Simulation summary

- Cu₂Yb (P6₃/mmc, hexagonal), neutral Cu on the Yb site, 36 atoms per supercell: DFT-r2SCAN average outward movement of the atoms coordinating the defect site -0.053 angstrom, largest displacement of a host atom 0.222 angstrom
- (110)-oriented Rh₃NbTi₂ surface (P4/mmm, tetragonal), film thickness 6.2 Å: DFT-PBEsol vacuum work function 4.32 eV
- Zr2ZnN (Cmcm): DFT-PBEsol (remark: without LO-TO splitting) highest phonon wavenumber at q = 0 (without LO–TO splitting) 549 1/cm
- Bi₂La₈As₃PTe₂ (C2/m, monoclinic): DFT-PBEsol compression modulus 65 GPa
- BaO₂ (Cmce, orthorhombic), neutral Ba vacancy (site 2 of 2), 24 atoms per supercell: DFT-r2SCAN net μ_spin per cell 2 Bohr magnetons, maximum spin magnetic moment on a single atom 0.208 Bohr magnetons
- Mg2C (Fm-3m), Pb substituting for Mg, 1 in 32: DFT-PBEsol a-axis lattice constant 5.473 angstrom, mean dopant–neighbour distance over the 4 closest atoms 2.589 angstrom, change in average atomic volume 2.747 %
- GaInAsSb (Pmm2, orthorhombic), neutral In on the As site (site 3 of 3), 24 atoms per supercell: DFT-HSE06 (remark: doubtful) net μ_spin per cell 0.500 Bohr magnetons, maximum spin magnetic moment on a single atom 0.093 Bohr magnetons
- PtAg3Zn4 (P4/mmm): PET-OMat-S (machine-learned potential) (remark: doubtful: it relaxed to a cell whose proportions differ from the given one's by over 8%) mean atomic volume 15.8 Å³ per atom
- (100)-oriented Ni₅V surface (Cmmm, orthorhombic), film thickness 5.2 Å: DFT-r2SCAN vacuum work function 4.77 eV
- IrCo₃Ti₄Ge₄ (Pm, monoclinic): PET-OMat-S (machine-learned potential) polycrystalline shear wave velocity 2.907 km s⁻¹, elastic Debye temperature θ_D 398.9 K
- Ca3Ga2Ge4 (C2/m), In substituting for Ge (next to 1 Ga and 2 Ge), 1 in 12: rev-vdW-DF2 electronic density of states near the Fermi level (within about 0.4 eV) 0.248 states/eV per atom
- chalcopyrite InCuS₂ (I4̄2d, tetragonal), substitutional Ca on the Cu site, 1-in-8 replacement: DFT-HSE06 calculated largest energy gap near the Fermi level 1.056 eV, calculated energy of the lowest unoccupied state relative to the highest occupied state 0.000 eV [experiment: undoped InCuS2 (chalcopyrite, I-42d): band gap 1.5 eV]